Crystal, Symmetry, Theory, Result
Cr2CoRh, I4/mmm, r2SCAN, unscreened plasma energy of free electrons 4.22 eV; lowest plasmon 11.32 eV; sunlight absorbed by an opaque piece 37 %; daylight through a 10 nm film 15 %; mean interband ε2 from 800 to 2500 nm 51
AuSnIrSe3, Cmcm, r2SCAN, unscreened plasma energy of free electrons 1.66 eV; least unscreened plasma energy over polarisations 1.48 eV; lowest plasmon 18.34 eV; sunlight absorbed by an opaque piece 57 %; daylight through a 10 nm film 28 %; width of hyperbolic range 0.00 eV
ordered PdIn0.75Ga0.25, R3, r2SCAN, unscreened plasma energy of free electrons 5.02 eV; least unscreened plasma energy over polarisations 4.92 eV; lowest plasmon 12.01 eV; plasmonic quality −ε1/ε2 at 633 nm 0.36; sunlight absorbed by an opaque piece 38 %; daylight through a 10 nm film 23 %
Zr5FeRh2, Pbam, r2SCAN, unscreened plasma energy of free electrons 2.25 eV; least unscreened plasma energy over polarisations 1.91 eV; lowest plasmon 15.23 eV; sunlight absorbed by an opaque piece 41 %; daylight through a 10 nm film 18 %; width of hyperbolic range 0.00 eV
Y2Nb2C3, C2/m, r2SCAN, unscreened plasma energy of free electrons 3.15 eV; least unscreened plasma energy over polarisations 2.03 eV; lowest plasmon 16.46 eV; sunlight absorbed by an opaque piece 52 %; daylight through a 10 nm film 35 %; width of hyperbolic range 0.05 eV
YScNi2, Fm-3m, r2SCAN, unscreened plasma energy of free electrons 6.18 eV; lowest plasmon 12.66 eV; plasmonic quality −ε1/ε2 at 633 nm 0.07; sunlight absorbed by an opaque piece 41 %; daylight through a 10 nm film 40 %; mean interband ε2 from 800 to 2500 nm 12
MnAuAl, P4/mmm, r2SCAN, unscreened plasma energy of free electrons 5.96 eV; least unscreened plasma energy over polarisations 5.55 eV; lowest plasmon 15.49 eV; plasmonic quality −ε1/ε2 at 633 nm 0.29; sunlight absorbed by an opaque piece 35 %; daylight through a 10 nm film 26 %
SrZrPt2, P4/mmm, r2SCAN, unscreened plasma energy of free electrons 4.60 eV; least unscreened plasma energy over polarisations 3.66 eV; lowest plasmon 11.54 eV; sunlight absorbed by an opaque piece 44 %; daylight through a 10 nm film 33 %; width of hyperbolic range 0.00 eV